the H interstitial at the SiO₂/Si₀.₅Ge₀.₅(001) interface (Si₀.₅Ge₀.₅ strained to Si) (0.6 Å into the amorphous SiO2 from interface 1, bonded to 2 Si at charge +1, bonded to 1 Si at charge -1) was studied in hybrid DFT (HSE06) (remark: one site in one model; its rebonding leaves an atom further out short of a bond; this method missed its lab check), where its energy of the +1/-1 transition level relative to the valence-band edge of Si₀.₅Ge₀.₅ equals 0.18 eV, its E_C − E_t (+1/-1, Si₀.₅Ge₀.₅) equals 0.56 eV, its E(+1/-1) − E_V, with E_V of amorphous SiO₂ equals 4.20 eV and its CTL (+1/-1) depth below the a-SiO₂ CBM equals 3.27 eV.